[LDA (VWN)] cubic Fe6GaGe [Fm-3m]: density of states within about 0.4 eV of the Fermi level = 0.796 states/eV per atom, spin polarisation near the Fermi level = -48.71 %, largest spin moment on one atom = 2.255 μB
[r2SCAN+rVV10] tetragonal HfNi4Si2 [P42/mnm], neutral point defect V_Ni, 28-atom supercell: density of states within about 0.4 eV of the Fermi level = 0.714 states/eV per atom
[DFT (PBEsol)] orthorhombic Zr6Ru5Pd [Immm]: density of states within about 0.4 eV of the Fermi level = 0.582 states/eV per atom, shear modulus (Hill average) = 61.69 GPa, Young's modulus (Hill average) = 167.0 GPa, Poisson's ratio (Hill average) = 0.353, longitudinal speed of sound in a polycrystal = 5.378 km/s, transverse speed of sound in a polycrystal = 2.562 km/s
[DFT (PBEsol)] Fe3Pd4Ni [C2/m], Co substituting for Pd, 1 in 16: density of states within about 0.4 eV of the Fermi level = 0.839 states/eV per atom, spin polarisation near the Fermi level = -56.46 %, net spin moment of the cell = 44.95 μB, largest spin moment on one atom = 3.146 μB
[DFT-LDA] cubic Ca3AlO [Pm-3m]: density of states within about 0.4 eV of the Fermi level = 0.565 states/eV per atom
[DFT-LDA] tetragonal YFe2SiP [I4mm], point defect Ni_Fe, substitution level 1/10: density of states within about 0.4 eV of the Fermi level = 0.605 states/eV per atom
[DFT (PBEsol)] rhombohedral Ta2CrFe3 [R-3m], neutral point defect Fe_Cr, 24-atom supercell: density of states within about 0.4 eV of the Fermi level = 1.295 states/eV per atom, spin polarisation near the Fermi level = -8.52 %, net spin moment of the cell = 6.565 μB, largest spin moment on one atom = 1.124 μB
[HSE06 hybrid DFT] hexagonal UPd2Al3 [P6/mmm], neutral point defect V_Al, 36-atom supercell (remark: not the ground state): density of states within about 0.4 eV of the Fermi level = 0.357 states/eV per atom, spin polarisation near the Fermi level = 7.73 %, net spin moment of the cell = 13.66 μB, largest spin moment on one atom = 2.250 μB